Calculated properties

SevenNet-0 (machine-learned potential) gives Cs2RbRhO6 in Fm-3m, #225 (+2% equibiaxial strain in (001)) an energy relative to the unstrained structure of 2.334 meV atom⁻¹ and an average in-plane stress (σxx + σyy)/2 (tensile > 0) of 0.826 GPa.
SCAN+rVV10 gives Ag2SiTe3 in Imm2, #44 (under uniaxial strain of +0.75% in the [100] direction) a theoretical Eg of 0.00 eV.
PBEsol gives NaMnPO5 in P-1, #2 (under +1.5% shear between [001] and [010]) a net spin moment of 0.00 Bohr magnetons per atom.
BEEF-vdW gives Cd2CuC10N4O8H14Cl4 in P-1 a net spin moment of 0.02 Bohr magnetons per atom.